Simulation summary

## HfZr2S6 in R-3
r2SCAN+D3(BJ) results
a: 6.334 Å
c-axis lattice parameter: 17.57 Å

## WMo3Cu2Al10 in Cmmm, Ta_Mo defect (next to 12 Al), 1 in 6
r²SCAN results
a: 7.525 Å
length of lattice vector b: 16.51 Å
c-axis lattice parameter: 3.760 Å
average distance from the impurity site to the 12 nearest atoms: 2.801 Å
change in cell volume per atom: 0.739 %